DFT results

transition-state theory on optB88-vdW//r²SCAN+rVV10 (no better than guessing on published processes) predicts that the initial uptake of tricarbonyl(trimethylenemethane)ruthenium after the inhibitor trimethoxy(propyl)silane (100 Pa; a full layer wherever it stays) on bare C54-TiSi2(001) versus amorphous SiO2 with 4.1 OH per nm² (precursor at 10 Pa) (remark: r2SCAN+rVV10 missed its lab check on sticking probabilities; first steps on ideal surfaces, not a film's selectivity; one patch of a glass that a learned potential made; the limits are for a further step that takes 1 s or no time; the reference surface relaxed to a lower form; the slab has a lower form; this approach missed its lab check on selectivity; uptake on TiSi2(001) is rough) has a log₁₀ of uptake rate on TiSi₂(001) over SiO₂ (lower limit, 150 °C) of -0.5, a log₁₀ of uptake rate on TiSi₂(001) over SiO₂ (lower limit, 250 °C) of 8.3, a log10(r_TiSi₂(001)/r_SiO₂) upper bound (150 °C) of 4.1 and a log10(r_TiSi₂(001)/r_SiO₂) upper bound (250 °C) of 14.6.